Calculated properties

| crystal | space group | functional | resistivity ρ at 300 K [μΩ-cm] |
|---|---|---|---|
| SrPd2Ag3 | P6/mmm | r2SCAN meta-GGA | 6.9 |